Computed values

| Formula | Symmetry | Case | Functional | Result |
|---|---|---|---|---|
| Ga2AlP3 | I-4m2, no. 119 | pressurized to 6 GPa | GGA-PBEsol | lowest q = 0 optical phonon frequency ν_opt (minus sign if imaginary) 86.88 cm^-1; directionally averaged lattice thermal conductivity κ_L at room temperature 47.55 W/mK; lattice thermal conductivity perpendicular to the c axis at room temperature 51.27 W/mK; κ_l,avg (300 K, no isotope scattering) 48.85 W/mK |
| Sn3Si | Pmma | - | r²SCAN | lowest q = 0 optical phonon frequency ν_opt (minus sign if imaginary) 38.92 cm^-1 |
| KAuC2 | P42/mmc, no. 131 | (001) biaxial strain, ε = +1.2% | r²SCAN | lowest q = 0 optical phonon frequency ν_opt (minus sign if imaginary) 24.90 cm^-1; mean high-frequency relative permittivity 3.855; static refractive index n(0) averaged over directions 1.964; birefringence Δn (n_e − n_o) -0.324 |
| CoNi5 | P4/mmm | +0.8% uniaxial strain along [110] | MEAM (force field) | lowest q = 0 optical phonon frequency ν_opt (minus sign if imaginary) 108.0 cm^-1 |
| V2W3C5 | Amm2, no. 38 | - | GGA-PBEsol | lowest q = 0 optical phonon frequency ν_opt (minus sign if imaginary) 147.0 cm^-1; λ_ep 0.546; electron mean free path at room temperature 3.815 nm |
| Si3As4 | P63/m, no. 176 | - | r²SCAN | lowest q = 0 optical phonon frequency ν_opt (minus sign if imaginary) -119.5 cm^-1 |
| ordered Mg0.5Zn0.5Sr | P4/mmm, no. 123 | - | r²SCAN | lowest q = 0 optical phonon frequency ν_opt (minus sign if imaginary) 78.01 cm^-1; phonon resistivity ρ_ph perpendicular to c at room temperature 27.97 micro-ohm cm; phonon contribution to the c-axis resistivity at room temperature 31.05 micro-ohm cm; λ_ep 0.383; electron mean free path at room temperature 6.222 nm |
| LiSr2AgO4 | P4/mmm | +3% uniaxial strain along [001], other dimensions held | MACE-MPA-0+D3(BJ) (machine-learned potential) | lowest q = 0 optical phonon frequency ν_opt (minus sign if imaginary) 81.40 cm^-1 |